DFT results

NbGe2 in P6222, interstitial H by revTPSS -> total magnetic moment of the cell with one extra H atom relative to the pristine cell 0.00 μB
NiPtSi2 in Pmc21, interstitial H by r²SCAN -> total magnetic moment of the cell with one extra H atom relative to the pristine cell 0.00 μB
cubic LaIn3 in Pm-3m, #221, point defect H_i by MS2 -> total magnetic moment of the cell with one extra H atom relative to the pristine cell 0.00 μB
tetragonal TiW2B4 in P4_2/mmc, #131, point defect H_i by r²SCAN -> total magnetic moment of the cell with one extra H atom relative to the pristine cell 0.00 μB